r²SCAN ΔSCF on r²SCAN+rVV10 geometries gives a surface Hf atom (bonded to 6 O, and to Cl of the adsorbate; 1.8 Å below the adsorbate-free surface's top heavy atom; one of 3 alike) beside the adsorbed product of the step O-H* + MoCl5 → O-MoCl4* + HCl on hydroxyl-covered monoclinic HfO$_{2}$($\bar{1}$11) with OH densities of 2.3 nm⁻² (terminal) and 2.3 nm⁻² (bridging) (adsorbed at a surface density of 0.76 × 10¹⁴ per cm²) (remark: its lab check passed, but had no case like this; the product may have lower forms; less sure for a transition metal in a compound) a Hf 4f7/2 chemical shift referenced to the substrate's own Hf 4f7/2 line of 0.26 eV, an initial-state component of the Hf 4f7/2 binding energy shift with respect to the substrate line of 0.26 eV and a relaxation contribution to the Hf 4f7/2 chemical shift with respect to the substrate peak of 0.00 eV.